DFT results

Calculations on TaCo5Zn4 (No. 123) (with the lattice vectors of TaPd5Zn4) with GGA-PBEsol yield an electronic density of states near the Fermi level (within about 0.2 eV) of 1.463 states/eV per atom, a spin polarisation near the Fermi level of -59.63 %, a VRH shear modulus G of 23.23 GPa, a Hill-averaged Young's modulus of 60.86 GPa, an elastic constant C11 of 84.44 GPa and an elastic constant C12 of 50.76 GPa.

Calculations on Zn2SiO4-V (Imma) (-3.6% biaxial strain in the (100) plane, other dimensions held) with HSE06 hybrid DFT yield a computed VBM–CBM gap of 4.64 eV. When unstrained Zn2SiO4 (willemite, R-3) is measured, the band gap is 5.4 eV.

With PET-OMAD-S (machine-learned potential), we obtain for Nb3ZnIn2 (No. 123) (under an applied pressure of 3 GPa) a V/N of 17.4 Å³ per atom.

With BEEF-vdW, we obtain for La2RhGa4Ge2 (No. 139) a computed VBM–CBM gap of 0.00 eV.

Calculations on SnTe2 (No. 166) with rev-vdW-DF2 (remark: doubtful: it relaxed to a cell whose proportions differ from the given one's by over 8%) yield a V/N of 31.4 Å³ per atom.

With DFT-LDA, we obtain for Hf2Cu6C (No. 225) an electronic density of states near the Fermi level (within about 0.2 eV) of 0.825 states/eV per atom.

Calculations on Sn2Ge3C (P3m1) with MACE-MPA-0 (machine-learned potential) yield a bulk modulus K of 62 GPa.

With r2SCAN meta-GGA, we obtain for In4ZnS3 (No. 13) a crystal density of 5.768 g/cm3, an average nearest-neighbor distance of 2.769 Å, an a-axis lattice constant of 7.057 Å, a unit-cell parameter b of 7.979 Å, a unit-cell edge length c of 6.703 Å and a lattice angle β of the conventional cell of 108.7 deg.